Task: estimate the r2SCAN result for Au₈Cu₇Mo in #65 (distant dopant pair) (remark: doubtful).
Answer: pairwise interaction energy ΔE_int (positive = repulsive) -0.165 eV

Q: What does r2SCAN give for Cd6SnSi5P9As3 in P1 (close pair)?
A: The pairwise interaction energy ΔE_int (positive = repulsive) is 0.034 eV.

Q: What does PBEsol give for YMgZn11 in P1 (close pair) (remark: doubtful: the reference from which the result counts may be unsound)?
A: The pairwise interaction energy ΔE_int (positive = repulsive) is 0.105 eV.

Task: estimate the r²SCAN+D3(BJ) result for Ta₅CdSe₁₂ in #157 (distant dopant pair) (remark: doubtful: it includes the strain energy of another functional's geometry).
Answer: pairwise interaction energy ΔE_int (positive = repulsive) -0.231 eV

Q: What does LDA give for Pb4Cd2Sn2AsTe7 in Cm (middle pair)?
A: The pairwise interaction energy ΔE_int (positive = repulsive) is 0.012 eV.

Task: estimate the PBEsol result for In₄Ga₂B₂As₇N in #1 (closely spaced dopants) (remark: doubtful: the reference from which the result counts may be unsound).
Answer: pairwise interaction energy ΔE_int (positive = repulsive) -0.091 eV

Q: What does r²SCAN+rVV10 give for Co₃Ni₂ZnSi₉ in #15 (distant dopant pair) (remark: doubtful: it includes the strain energy of another functional's geometry)?
A: The pairwise interaction energy ΔE_int (positive = repulsive) is 0.171 eV.

Q: What does HSE06 give for AlGe₁₃C₂ in #1 (distant dopant pair) (remark: doubtful: it includes the strain energy of another functional's geometry)?
A: The pairwise interaction energy ΔE_int (positive = repulsive) is 0.043 eV.

Q: What does r²SCAN+D3(BJ) give for In₉Ga₃SbSe₁₁ in #189 (middle one of the dopant pairs)?
A: The pairwise interaction energy ΔE_int (positive = repulsive) is -0.229 eV.

Task: estimate the r²SCAN+rVV10 result for Au₆Ag₁₅Zn₁₀Ni₂ in #12 (middle one of the dopant pairs) (remark: doubtful: it includes the strain energy of another functional's geometry).
Answer: pairwise interaction energy ΔE_int (positive = repulsive) 0.050 eV

Task: estimate the optB88-vdW result for Sc₉Ni₃PtAu₅ in #8 (closely spaced dopants) (remark: doubtful: it includes the strain energy of another functional's geometry).
Answer: pairwise interaction energy ΔE_int (positive = repulsive) 0.242 eV

Q: What does PET-OMat-S (machine-learned potential) give for Hf15B3C2N10 in C2/m (close pair)?
A: The pairwise interaction energy ΔE_int (positive = repulsive) is 0.075 eV.

Task: estimate the HISS result for Ta₅CdS₁₂ in #143 (distant dopant pair) (remark: doubtful: it includes the strain energy of another functional's geometry).
Answer: pairwise interaction energy ΔE_int (positive = repulsive) -1.472 eV

Task: estimate the r²SCAN+SOC result for Ag₄Cu₂Al₇In in #8 (middle one of the dopant pairs) (remark: doubtful: it includes the strain energy of another functional's geometry).
Answer: pairwise interaction energy ΔE_int (positive = repulsive) 0.065 eV

Task: estimate the r2SCAN result for Na6Ca3Ge3Se2Br16 in P1 (far pair).
Answer: pairwise interaction energy ΔE_int (positive = repulsive) -0.114 eV

Q: What does MS-PBEl give for Nb₂Pt₂S₇Br in #8 (closely spaced dopants) (remark: doubtful: it includes the strain energy of another functional's geometry)?
A: The pairwise interaction energy ΔE_int (positive = repulsive) is 1.284 eV.

Q: What does PBEsol give for Yb₈AlPt₇Bi₈ in #115 (distant dopant pair) (remark: doubtful)?
A: The pairwise interaction energy ΔE_int (positive = repulsive) is 0.068 eV.

Q: What does PBEsol give for Ag4In2B2PSe7 in P1 (close pair)?
A: The pairwise interaction energy ΔE_int (positive = repulsive) is 0.018 eV.

Task: estimate the vdW-DF2 result for YTa₇Se₄ in #44 (distant dopant pair) (remark: doubtful: it includes the strain energy of another functional's geometry).
Answer: pairwise interaction energy ΔE_int (positive = repulsive) -2.729 eV

Q: What does HSE12s give for Na₆P₂SbSe₇ in #8 (middle one of the dopant pairs) (remark: doubtful: it includes the strain energy of another functional's geometry)?
A: The pairwise interaction energy ΔE_int (positive = repulsive) is -0.501 eV.

Task: estimate the MEAM (force field) result for Mn₂₇Co₂ in #8 (distant dopant pair).
Answer: pairwise interaction energy ΔE_int (positive = repulsive) -0.350 eV

Task: estimate the MACE-MPA-0 (machine-learned potential) result for Sb12P2Se14Te7 in P1 (close pair) (remark: doubtful: it includes the strain energy of another functional's geometry).
Answer: pairwise interaction energy ΔE_int (positive = repulsive) 0.031 eV

Task: estimate the SevenNet-0+D3(BJ) (machine-learned potential) result for In8BiAs9 in R3m (far pair).
Answer: pairwise interaction energy ΔE_int (positive = repulsive) -0.048 eV

Task: estimate the LDA result for Ga11GeSe6S6 in P3 (middle pair) (remark: doubtful: it includes the strain energy of another functional's geometry).
Answer: pairwise interaction energy ΔE_int (positive = repulsive) -0.680 eV

Q: What does PET-OMAD-S (machine-learned potential) give for In₆GaSnP₆ in #1 (closely spaced dopants)?
A: The pairwise interaction energy ΔE_int (positive = repulsive) is -0.491 eV.

Task: estimate the r²SCAN+SOC result for Ca₃Ta₃WN₇Cl in #8 (closely spaced dopants) (remark: doubtful: it includes the strain energy of another functional's geometry).
Answer: pairwise interaction energy ΔE_int (positive = repulsive) -3.797 eV

Q: What does HSE06 give for Rh₈PbGe₅Si₂ in #1 (closely spaced dopants) (remark: doubtful: it includes the strain energy of another functional's geometry)?
A: The pairwise interaction energy ΔE_int (positive = repulsive) is -0.145 eV.

Task: estimate the PBEsol+U result for Zn₄In₄PO₉ in #8 (distant dopant pair) (remark: doubtful: it includes the strain energy of another functional's geometry).
Answer: pairwise interaction energy ΔE_int (positive = repulsive) -0.680 eV

Task: estimate the SG4 result for Ba₂ZnSi₂SO₆ in #1 (middle one of the dopant pairs) (remark: doubtful: it includes the strain energy of another functional's geometry).
Answer: pairwise interaction energy ΔE_int (positive = repulsive) -0.052 eV

Q: What does LDA give for GaAl₃B₄CN₇ in #1 (distant dopant pair) (remark: doubtful: it includes the strain energy of another functional's geometry)?
A: The pairwise interaction energy ΔE_int (positive = repulsive) is -1.656 eV.

Q: What does HSE06 give for Hf3Nb6Al5Hg in Amm2 (middle pair) (remark: doubtful: it includes the strain energy of another functional's geometry)?
A: The pairwise interaction energy ΔE_int (positive = repulsive) is -0.266 eV.

Task: estimate the PET-OMat-S (machine-learned potential) result for Ni₁₂CrGe₅ in #189 (middle one of the dopant pairs).
Answer: pairwise interaction energy ΔE_int (positive = repulsive) -0.110 eV